Calculated properties

DD-PBE0 on HSE06 geometries predicts that rhodium on the hafnium site in m-hafnium oxide (charge +1, spin 1, about C1 symmetry, nucleus: Rh with 6 O at 1.84 to 2.14 Å, part of the defect and with the most spin) (remark: transition-metal guests' couplings missed their lab check; the orbital term is left out, and may be large) has a ¹⁰³Rh isotropic hyperfine coupling constant A_iso of 37.8 MHz and an anisotropic ¹⁰³Rh hyperfine constant b (A∥ = a + 2b) of -10.7 MHz.